DFT results

According to HSEsol, AgZn2GaO4 (I-42m, tetragonal) (under 8 GPa) has a calculated direct band gap of 1.884 eV. At the PBEsol+DMFT level, C12H11Cl3CoN6 (P-1, triclinic) (under 1 GPa) shows a max. long-lived d moment (PM state) of 2.829 Bohr magnetons and a largest instantaneous d-electron local moment of 2.862 Bohr magnetons. According to MN15, Bi2Ge2O7 (C2/m, monoclinic) has a calculated bandgap of 4.8 eV. At the TM level, Fe3CoPt2 (P2/m, monoclinic) shows a magnetic moment of 1.8 Bohr magnetons per atom. At the LDA level, fcc Ar (Fm-3m) (at 2 GPa) (remark: doubtful) shows a reciprocal of the direction-averaged inverse hole effective mass of 1.458 m₀. At the N12-SX level, TaVSi2As2 (P4mm, tetragonal) shows an average DOS within approximately ±0.2 eV of the Fermi level of 0.152 states/eV per atom. At the r2SCAN level, NbCo4Al3 (I4/mmm, tetragonal) (-1% (001) biaxial strain) shows a strain perpendicular to the (001) plane of 0.902 %. Experimentally, MgTiO3 (geikielite (hexagonal), R-3) has a refractive index of 2.19 (mean index). According to HSE06+BSE, geikielite (magnesium titanium trioxide) (R-3, rhombohedral) (R-3 chemical order, 25% hetero-pairs) has a lowest direct exciton binding energy of 0.891 eV, an optical gap (lowest bright exciton) of 4.535 eV and a refractive index at 589 nm including excitonic effects of 2.207. According to r2SCAN, Sc2FeAl4Sn2 (I4/mmm, tetragonal) has an average DOS within approximately ±0.2 eV of the Fermi level of 0.287 states/eV per atom, an arithmetic mean of the Voigt and Reuss shear moduli of 48.85 GPa, a polycrystalline Young's modulus (Hill) of 124.1 GPa, an elastic constant C11 of 183.3 GPa, an elastic constant C12 of 42.03 GPa and an elastic constant C13 of 44.81 GPa. According to PBEsol, Ta3CoBi (P21/m, monoclinic) has an atomic volume of 18 Å³/atom. According to r2SCAN, CuInSnS4 thiospinel (Imma, orthorhombic) has a formation energy per atom of -0.6 eV/atom. According to PBEsol, ordered HfSe0.75S0.25 (C2, monoclinic) has an atomic volume of 18 Å³/atom.